crystal & space group & functional & density of states within about 0.4 eV of the Fermi energy [states/eV per atom] \\
\hline
Cr2WMoN4 & P3m1 & PBEsol & 0.585 \\